Computed values

r²SCAN gives a neutral vanadium vacancy in orthorhombic Al2Cu5V (space group Pmmm) (32 atoms per supercell) a density of states within about 0.4 eV of the Fermi level of 0.340 states/eV per atom, a spin polarisation near the Fermi level of 5.75 %, a net spin moment of the cell of 2.676 μB and a largest spin moment on one atom of 2.123 μB.